First-principles data

With PBEsol, we obtain for Al1 As1 Ga1 Sb1 in R3m a directional harmonic mean hole mass ⟨1/mh*⟩⁻¹ of 0.106 m₀.
Calculations on NaLi3C2O6 in C2/m (at 12 GPa) with PBE (remark: doubtful) yield a directional harmonic mean hole mass ⟨1/mh*⟩⁻¹ of 1.975 m₀.
Calculations on rock-salt caesium bromide in Fm-3m with PBE+D3(BJ) (remark: doubtful) yield a directional harmonic mean hole mass ⟨1/mh*⟩⁻¹ of 1.532 m₀.
Calculations on Mg5 S4 Te1 in I-4m2 with r²SCAN yield a directional harmonic mean hole mass ⟨1/mh*⟩⁻¹ of 0.627 m₀.